Crystal	Case	Functional	Remark	Result
freestanding (001)-oriented monoclinic ZrO₂ (P21/c) thin film with a thickness of 6 cation layers	2×1 cell, bare, doped with 1 N for O and 1 F for O per 54 Å² cell, dopants in the second cation layer	one-shot HSE06 on r²SCAN+rVV10 orbitals and geometries	not checked against measurements; the k-mesh can miss a band edge	ionisation energy (face near the dopants) 8.41 eV; ionisation energy (far face) 8.43 eV; electron affinity (face near the dopants) 3.40 eV; electron affinity (far face) 3.42 eV; calculated band gap (counting any surface states) 5.01 eV
freestanding (001)-oriented monoclinic HfO₂ (P21/c) thin film with a thickness of 6 cation layers	(2×1) slab cell, clean, 1 Ta-for-Hf and 1 N-for-O substitutions per 53 Å² surface unit cell, dopants in the surface cation plane	one-shot HSE06 on r²SCAN+rVV10 orbitals and geometries	not checked against measurements; the k-mesh can miss a band edge	ionisation energy (face near the dopants) 7.52 eV; ionisation energy (far face) 7.94 eV; electron affinity (face near the dopants) 2.76 eV; electron affinity (far face) 3.17 eV; calculated band gap (counting any surface states) 4.77 eV
free-standing (110)-cut membrane of rutile-structured SnO₂ (P42/mnm) comprising 4 cationic layers	p(2×1), both faces with 1 O replaced by 2 F apiece, per 43 Å² cell	one-shot HSE06 on r²SCAN+rVV10 orbitals and geometries	not checked against measurements; the k-mesh can miss a band edge	ionisation energy (mean of both faces) 9.57 eV; electron affinity (mean of both faces) 6.87 eV; calculated band gap (counting any surface states) 2.70 eV
freestanding (001)-oriented monoclinic ZrO₂ (P21/c) thin film with a thickness of 6 cation layers	2×1 in-plane supercell, bare slab, 1 Mg replacing Zr plus 1 O vacancy in a 54 Å² cell, dopants in the film's middle layers	r²SCAN+rVV10	not checked against measurements; the doped film is only metastable; the k-mesh can miss a band edge	ionisation energy (face with the higher vacuum level) 8.10 eV; ionisation energy (face with the lower vacuum level) 7.85 eV; electron affinity (face with the higher vacuum level) 4.17 eV; electron affinity (face with the lower vacuum level) 3.92 eV; calculated band gap (counting any surface states) 3.93 eV
isolated slab of 6 cation layers cut parallel to the (100) plane of β-Ga₂O₃ (space group C2/m)	2×1 slab with H₂O adsorbed on both sides, 5 per 35 Å² on each, indexed to a 12.2 × 3.0 × 5.8 Å cell	r²SCAN+rVV10	not checked against measurements; some molecules are loosely bound and turn easily; sensitive to the arrangement of H; the k-mesh can miss a band edge	ionisation energy (face with the higher vacuum level) 5.76 eV; ionisation energy (face with the lower vacuum level) 5.70 eV; electron affinity (face with the higher vacuum level) 2.62 eV; electron affinity (face with the lower vacuum level) 2.57 eV; calculated band gap (counting any surface states) 3.13 eV
slab model of the tetragonal Hf₀.₅Zr₀.₅O₂ (100) surface (P42/nmc, free-standing, 8 cation layers)	3.6 x 3.6 x 5.2 Å reference cell for hkl, interleaved Hf and Zr planes, top and bottom surfaces each with 1 H₂O adsorbed per 37 Å² cell	r²SCAN+rVV10	not checked against measurements; it may have no barrier to the lower form; sensitive to the arrangement of H; only metastable; the k-mesh can miss a band edge	ionisation energy (mean of both faces) 6.65 eV; electron affinity (mean of both faces) 2.10 eV
slab model of the tetragonal ZrO₂ (101) surface (P42/nmc, free-standing, 6 cation layers)	planes indexed in a 3.6 Å × 3.6 Å × 5.2 Å cell, no surface passivation, 1 substitutional Zn (Zr site, top cation layer) and 1 vacant O site per 45 Å² cell	one-shot HSE06 on r²SCAN+rVV10 orbitals and geometries	not checked against measurements; the doped film is only metastable; the k-mesh can miss a band edge	ionisation energy (face near the dopants) 7.30 eV; ionisation energy (far face) 7.30 eV; electron affinity (face near the dopants) 2.38 eV; electron affinity (far face) 2.38 eV; calculated band gap (counting any surface states) 4.92 eV
a free-standing (001) film of 6 cation layers cut from monoclinic (P21/c) ZrO2	2×1 cell, bare, doped with 1 Ta for Zr and 1 N for O per 54 Å² cell, dopants in the second cation layer	one-shot HSE06 on r²SCAN+rVV10 orbitals and geometries	not checked against measurements; the k-mesh can miss a band edge	ionisation energy (face near the dopants) 8.64 eV; ionisation energy (far face) 8.38 eV; electron affinity (face near the dopants) 3.57 eV; electron affinity (far face) 3.31 eV; calculated band gap (counting any surface states) 5.07 eV
polar o-phase (Pca21) ZrO₂ (111) film with 6 layers of metal ions and vacuum on both sides	polar c axis, 1 OH⁻ and 1 H⁺ on the positive and negative faces respectively, doping 1 Sr_Zr and 1 O vacancy per 46 Å², dopants at the positive-face surface cation layer	one-shot HSE06 on r²SCAN+rVV10 orbitals and geometries	not checked against measurements; includes a lasting rearrangement of the host; sensitive to the arrangement of H; the k-mesh can miss a band edge	ionisation energy (polarization's positive face) 6.66 eV; ionisation energy (polarization's negative face) 7.05 eV; electron affinity (polarization's positive face) 1.15 eV; electron affinity (polarization's negative face) 1.54 eV; calculated band gap (counting any surface states) 5.51 eV
a free-standing (100) film of 6 cation layers cut from polar orthorhombic (Pca21) Hf0.5Zr0.5O2	polar axis c, Hf and Zr in alternate planes, 1×2 cell, bare, doped with 1 Mg for Hf and 1 O vacancy per 51 Å² cell, dopants in the middle layers	one-shot HSE06 on r²SCAN+rVV10 orbitals and geometries	not checked against measurements; the doped film is only metastable; the k-mesh can miss a band edge	ionisation energy (face with the higher vacuum level before doping) 8.34 eV; ionisation energy (face with the lower vacuum level before doping) 8.40 eV; electron affinity (face with the higher vacuum level before doping) 2.97 eV; electron affinity (face with the lower vacuum level before doping) 3.04 eV; calculated band gap (counting any surface states) 5.36 eV
polar o-phase (Pca21) ZrO₂ (001) film with 6 layers of metal ions and vacuum on both sides	polar axis ∥ c, 1×2 cell (53 Å²), per cell: 2 OH⁻ added on the (+) face, as many H⁺ on the (−) face, 2 mid-film Zr replaced by Ga, 1 O vacancy	one-shot HSE06 on r²SCAN+rVV10 orbitals and geometries	not checked against measurements; the doped film is only metastable; sensitive to the arrangement of H; the k-mesh can miss a band edge	ionisation energy (polarization's positive face) 6.82 eV; ionisation energy (polarization's negative face) 6.76 eV; electron affinity (polarization's positive face) 2.21 eV; electron affinity (polarization's negative face) 2.14 eV; calculated band gap (counting any surface states) 4.61 eV
unsupported (10-10) nanosheet of 6 cation layers taken from the wurtzite polymorph of AlN (P6_3mc)	bare 3×2 supercell of 92 Å² with 1 Lu substituting for Al, dopants at mid-film	r²SCAN+rVV10	not checked against measurements; the k-mesh can miss a band edge; 4f levels left out	ionisation energy (face with the higher vacuum level) 5.85 eV; ionisation energy (face with the lower vacuum level) 5.79 eV; electron affinity (face with the higher vacuum level) 2.67 eV; electron affinity (face with the lower vacuum level) 2.61 eV; calculated band gap (counting any surface states) 3.18 eV
polar o-phase (Pca21) ZrO₂ (001) film with 6 layers of metal ions and vacuum on both sides	polarization axis c, 1×2 in-plane supercell with 2 OH⁻ bound to the positively poled face and 2 H⁺ to the negatively poled face, 1 Sn replacing Zr per 53 Å² in the latter's outermost cation layer	r²SCAN+rVV10	not checked against measurements; sensitive to the arrangement of H; the k-mesh can miss a band edge	ionisation energy (polarization's positive face) 6.81 eV; ionisation energy (polarization's negative face) 5.90 eV; electron affinity (polarization's positive face) 3.29 eV; electron affinity (polarization's negative face) 2.38 eV; calculated band gap (counting any surface states) 3.53 eV
polar o-phase (Pca21) HfO₂ (111) film with 6 layers of metal ions and vacuum on both sides	polar axis c, with 1 × (OH⁻ added on the positive face and H⁺ added on the negative face), doped with 1 La for Hf and 1 interstitial H per 45 Å² cell, dopants in the outermost cation layer at the polarization's negative face	one-shot HSE06 on r²SCAN+rVV10 orbitals and geometries	not checked against measurements; sensitive to the arrangement of H; the k-mesh can miss a band edge	ionisation energy (polarization's positive face) 7.29 eV; ionisation energy (polarization's negative face) 5.81 eV; electron affinity (polarization's positive face) 2.20 eV; electron affinity (polarization's negative face) 0.72 eV; calculated band gap (counting any surface states) 5.09 eV
freestanding (001)-oriented monoclinic ZrO₂ (P21/c) thin film with a thickness of 6 cation layers	bare 2×1 supercell of 54 Å² with 1 Ce substituting for Zr, dopants at mid-film	r²SCAN+rVV10	not checked against measurements; the k-mesh can miss a band edge	ionisation energy (face with the higher vacuum level) 8.15 eV; ionisation energy (face with the lower vacuum level) 8.06 eV; electron affinity (face with the higher vacuum level) 5.99 eV; electron affinity (face with the lower vacuum level) 5.90 eV; calculated band gap (counting any surface states) 2.16 eV
free-standing (110)-cut membrane of rutile-structured GeO₂ (P42/mnm) comprising 6 cationic layers	2×1 surface cell, unpassivated surfaces, 2 N_O and 1 V_O per 36 Å² supercell, dopants in the next-to-outermost cation layer	r²SCAN+rVV10	not checked against measurements; the k-mesh can miss a band edge	ionisation energy (face near the dopants) 6.14 eV; ionisation energy (far face) 7.81 eV; electron affinity (face near the dopants) 5.29 eV; electron affinity (far face) 6.97 eV; calculated band gap (counting any surface states) 0.84 eV
freestanding (-111)-oriented monoclinic Hf₀.₅Zr₀.₅O₂ (P21/c) thin film with a thickness of 6 cation layers	Hf and Zr in alternate planes, with 2 H2O taken up on each face, doped with 2 La for Hf and 1 O vacancy per 44 Å² cell, dopants in the middle layers	r²SCAN+rVV10	not checked against measurements; sensitive to the arrangement of H; the k-mesh can miss a band edge	ionisation energy (face with the higher vacuum level before doping) 6.38 eV; ionisation energy (face with the lower vacuum level before doping) 6.66 eV; electron affinity (face with the higher vacuum level before doping) 2.69 eV; electron affinity (face with the lower vacuum level before doping) 2.96 eV; calculated band gap (counting any surface states) 3.69 eV
I41/amd TiO₂ (anatase) as a freestanding (101) slab 6 cation layers thick	p(2×1), clean surfaces, 1 Ge on Ti sites per 39 Å², dopants one cation layer below the surface	one-shot HSE06 on r²SCAN+rVV10 orbitals and geometries	not checked against measurements; the k-mesh can miss a band edge	ionisation energy (face near the dopants) 8.36 eV; ionisation energy (far face) 8.40 eV
polar o-phase (Pca21) ZrO₂ (001) film with 6 layers of metal ions and vacuum on both sides	polar direction c, 1×2 lateral cell, positive face capped with 2 OH⁻ and negative face with 2 H⁺, 1 Ca atoms on the Zr sublattice and 1 vacant O site per 53 Å² cell, dopants confined to the outermost cation layer of the positive-polarity face	r²SCAN+rVV10	not checked against measurements; the doped film is only metastable; sensitive to the arrangement of H; the k-mesh can miss a band edge	ionisation energy (polarization's positive face) 7.23 eV; ionisation energy (polarization's negative face) 5.47 eV; electron affinity (polarization's positive face) 3.48 eV; electron affinity (polarization's negative face) 1.72 eV; calculated band gap (counting any surface states) 3.75 eV
slab model of the tetragonal HfO₂ (001) surface (P42/nmc, free-standing, 6 cation layers)	indexed with a = 3.6 Å, b = 3.6 Å, c = 5.2 Å, coverage of 1 NH₃ per 25 Å² on each surface	one-shot HSE06 on r²SCAN+rVV10 orbitals and geometries	not checked against measurements; the film left that phase as it relaxed, and what it became depends on the search; sensitive to the arrangement of H; the k-mesh can miss a band edge	ionisation energy (mean of both faces) 6.04 eV
polar o-phase (Pca21) ZrO₂ (111) film with 6 layers of metal ions and vacuum on both sides	P along c, +P face capped with 1 OH⁻ and −P face with 1 H⁺, 2 Y substituting Zr plus 1 O vacancy per 46 Å² cell, dopants at the film center	one-shot HSE06 on r²SCAN+rVV10 orbitals and geometries	not checked against measurements; sensitive to the arrangement of H; the k-mesh can miss a band edge	ionisation energy (polarization's positive face) 7.30 eV; ionisation energy (polarization's negative face) 6.26 eV; electron affinity (polarization's positive face) 2.38 eV; electron affinity (polarization's negative face) 1.34 eV; calculated band gap (counting any surface states) 4.92 eV
slab model of the tetragonal Hf₀.₅Zr₀.₅O₂ (101) surface (P42/nmc, free-standing, 6 cation layers)	indexed on a 3.6 × 3.6 × 5.2 Å cell, Hf and Zr in alternate planes, 1×2 cell, bare, doped with 1 Si for Hf per 90 Å² cell, dopants in the outermost cation layer at the face with the lower vacuum level before doping	r²SCAN+rVV10	not checked against measurements; the k-mesh can miss a band edge	ionisation energy (face with the higher vacuum level before doping) 6.84 eV; ionisation energy (face with the lower vacuum level before doping) 7.12 eV; electron affinity (face with the higher vacuum level before doping) 2.79 eV; electron affinity (face with the lower vacuum level before doping) 3.07 eV; calculated band gap (counting any surface states) 4.05 eV
a free-standing (001) film of 5 cation layers cut from θ (C2/m) Al2O3	indexed on a 11.8 × 2.9 × 5.6 Å cell, bare	r²SCAN+rVV10	the same calculation in HSE06 missed its lab check; the k-mesh can miss a band edge	ionisation energy (from the bulk band edge, face with the higher vacuum level) 10.13 eV
freestanding (001)-oriented monoclinic Hf₀.₅Zr₀.₅O₂ (P21/c) thin film with a thickness of 6 cation layers	Hf–Zr plane-alternated film, 2×1 periodicity, bare, 1 Zn_Hf and 1 V_O per cell of area 53 Å², dopants in the surface cation layer on the lower-vacuum-level side of the undoped film	r²SCAN+rVV10	not checked against measurements; the k-mesh can miss a band edge	ionisation energy (face with the higher vacuum level before doping) 7.64 eV; ionisation energy (face with the lower vacuum level before doping) 7.12 eV; electron affinity (face with the higher vacuum level before doping) 3.73 eV; electron affinity (face with the lower vacuum level before doping) 3.22 eV; calculated band gap (counting any surface states) 3.90 eV